{"compound": "single W adatom on 3% biaxially tensile-strained Ru(0001)", "method": "r2SCAN+rVV10", "distance to the nearest Ru atom (at its lowest site) [Å]": 2.34, "height above the clean surface's outermost atom (at its lowest site) [Å]": 1.63, "Bader charge (at its lowest site) [e]": 0.50, "magnitude of its Hirshfeld spin moment (at its lowest site) [μB]": 0.01, "energy in the hcp hollow less that in the fcc hollow [eV]": -0.458}